First-principles data

formula	symmetry	case	functional	net spin moment [Bohr magnetons per atom]
NbCo4Ti5	P4/mmm	at 9 GPa	DFT (r2SCAN)	0.3